First-principles data

Within HSE06, GaPtZr$_4$ [I422] is found to have an average DOS within approximately ±0.2 eV of the Fermi level of 0.639 states/eV per atom.
SiO$_2$ [I4/m] was studied in PBEsol (remark: doubtful), where its directionally averaged hole effective mass (harmonic mean) equals 8.383 m₀.